- Li2ZnNi3O8 (P213), (100) surface, on: anion: r2SCAN adsorption energy of H on an anion -2.39 eV